1. CoO(acac)* dissociation to Co(acac)* + O* on the (0001) surface of cobalt, acac: acetylacetonate: rev-vdW-DF2 (remark: this method missed its lab check; the saddle has no imaginary mode on a rigid slab) ETS − EIS, with the adsorbed reactant as initial state 0.41 eV
2. Ga0.75Sc0.25N:Gd (2.08 cat%), layered hexagonal structure with the layers fixed flat, 0 GPa, Ga35Sc12GdN48 quasirandom supercell, single configuration: DFT-PBEsol (remark: not checked against measurements) ΔE relative to wurtzite 240.1 meV per formula unit
3. clean monoclinic HfO2(-111) surface, surface O atom (bonded to 2 Hf, and to B of the adsorbate; level with the adsorbate-free surface's top heavy atom) beside reacted B2H6 (rearranged), at a coverage of 0.76/nm²: r²SCAN+rVV10 (remark: other products may be lower) O-Hf bond length (min) 2.11 Å, longest O–Hf bond length 2.15 Å, length of the O-B bond to the adsorbed species 1.39 Å
4. the gas-phase dissociative electron attachment e⁻ + SbOBr → SbBr + O⁻: PBE0-D3(BJ)//ωB97X-D3(BJ) (remark: not checked against measurements) Eth (thermochemical, 0 K) 2.85 eV
5. low-density amorphous InGaZnO4 (5.24 g/cm³), O atom (neighbours In at 2.07 Å (which has 4 O), In at 2.16 Å (5 O), In at 2.18 Å (6 O); 3.63 Å from the defect) at an O vacancy holding two H (charge 0; as two H on metals; the missing O was bonded to 2 Ga and 2 Zn; nearest metals Ga at 1.8 Å, Zn at 2.1 Å, Ga at 2.7 Å, Zn at 2.7 Å and Zn at 3.6 Å): DFT-r2SCAN (remark: such values missed their lab check; a learned potential made the glass; includes a lasting rearrangement of the glass) nuclear quadrupole coupling constant C_Q of ¹⁷O 4.74 MHz, EFG asymmetry parameter η 0.23
6. I in place of one Ru atom 4.2 Å below the Ru/Si-terminated CsCl-type RuSi(110) surface: rev-vdW-DF2 (remark: this method missed its lab check on pure metals) substitutional formation energy E_f (μ_I from gaseous HI minus 1/2 H2, μ_Ru from bulk solid Ru) 7.19 eV
7. AlH2I(ads) → AlHI(ads) + H(ads) on Al3Sc(111) with mixed Al/Sc termination: rev-vdW-DF2 aluminum-hydrogen distance in the activated complex (bond being broken) 2.06 Å, modulus of the imaginary harmonic frequency of the transition structure on a rigid slab 13 cm⁻¹, Q_ads^TS (Bader, net) -1.05 e, ZPE correction to the forward barrier 0.00 eV
8. 2H-MoSe2 (P63/mmc) with As on 1% of the Se sites (3.2×10²⁰ cm⁻³), bulk layered crystal, periodic array of neutral dopants, at the undoped r2SCAN+rVV10 lattice, no spin-orbit coupling: r²SCAN on r²SCAN+rVV10 geometries (remark: the same calculation in HSE06 missed its lab check) hole conductivity effective mass 1.02 m_0, unscreened plasma energy ħω_p 0.662 eV
9. monoclinic gallium(III) oxide, point defect Mn_Ga, 6-fold O-coordinated Ga site, mean distance 2.00 Å, total magnetic moment 3 μB for q = +1 and 4 μB for q = 0: HISS (remark: the host also self-traps holes; such barriers missed their lab check, and real ones can be far lower) Eb,p (classical, CC diagram, q = 0 before capture) 0.21 eV, ΔEb for h⁺ capture (Marcus), initial charge state 0 0.14 eV
10. a-Si3N4 with an areal density of 4.3 per nm² for NH2 and 4.3 per nm² for NH, (1-ethyl-1,4-cyclohexadiene)(ethylbenzene)ruthenium adsorbed, 1.16 nm² surface unit cell, gas-phase pressure of 10 Pa: transition-state theory on HSE06-D3(BJ)//r²SCAN+rVV10 (remark: not checked against measurements; crowded by its periodic images; one patch of a glass that a learned potential made; the slab has a lower form) log10 of the equilibrium fractional coverage by the intact molecule at 250 °C, ignoring reactions -4.0
11. H/Si(110) (H-capped everywhere but the reacting site), band of the antisymmetric deformation of SiH3 bonded to Si (2 modes per cell) at the reacting site after the step Si2H6(g) → Si2H5* + H* (at two bonded surface atoms (bare Ge and bare Ge)), cell area 1.3 nm²: r²SCAN+rVV10 (remark: the product may have lower forms) intensity-weighted average harmonic wavenumber 944 cm⁻¹, harmonic frequency ω of the deuterated analog (D for H) 677 cm⁻¹
12. SiO2/Si(110) (model 2), Si atom (bonded to 3 Si at 2.30 to 2.36 Å; 0.0 Å from the defect's centre; 1.8 Å into the Si from the interface) at a Si dangling bond (backed by three Si, a centre of the Pb family) (charge -1; 1.8 Å into the Si from the interface) in a stack: PBEsol ΔSCF on HSE06 geometries (remark: atoms' shifts narrowly missed their lab check; one small model of the interface; the frozen core made Si's shifts 12% too large in test molecules) Si 2p chemical shift relative to the same atom in the absence of the defect -1.24 eV, initial-state contribution to the Si 2p core-level shift relative to the same atom without the defect -0.98 eV, final-state (screening) contribution to the Si 2p binding energy shift relative to the same atom in the defect-free structure -0.26 eV
13. hydroxylated monoclinic ZrO2 (-111) surface with a bridging OH density of 4.5 nm⁻², reaction O-H* + Si(nPr)(OMe)3 → O-Si(nPr)(OMe)2* + MeOH (Si(nPr)(OMe)3 = trimethoxy(propyl)silane), 1.33 nm² surface unit cell, gas-phase pressure of 10 Pa: transition-state theory on optB88-vdW//r²SCAN+rVV10 (remark: not checked against measurements) Ea,des of the gaseous product at 250 °C (Arrhenius) 0.83 eV, log10(k_des/s⁻¹) of the gaseous product at 250 °C 8.8
14. Ir(111) with 1.0 Br per nm² on its terrace, etch step *IrBr2 + *Br → IrBr3(g) (the Ir is an adatom, and takes Br from the terrace), 1.02 nm² cell: rev-vdW-DF2//r²SCAN+rVV10 (remark: not checked against measurements; the open-shell product is less sure) energy of reaction with the products at infinite separation 4.82 eV, product desorption energy, starting from its lowest-energy adsorption mode found 4.84 eV
15. Au adatom on free-standing N-doped monovacancy graphene, with the 3 atoms around the C vacancy replaced by N: rev-vdW-DF2 on r²SCAN+rVV10 geometries (remark: not checked against measurements) energy barrier for passing through the monolayer from the landing site 3.40 eV
16. polar o-Hf0.5Zr0.5O2 (Pca2_1) with a cation sublattice that is 6.25% W and 3.12% vacant, the vacancies compensating the W, σ = 0, Zr15Hf14W2O64 SQS (one configuration), monodomain, direction 1 = longest axis, direction 3 = +P defined from the fluorite structure: DFT-PBEsol (remark: not checked against measurements) piezoelectric charge constant d33 -2.6 pm/V, piezoelectric charge constant d31 -5.0 pm/V, piezoelectric charge constant d32 -1.9 pm/V, piezoelectric charge constant d15 -3.9 pm/V, piezoelectric charge constant d24 7.6 pm/V, d33,f of a substrate-clamped film along the c axis -4.67 pm/V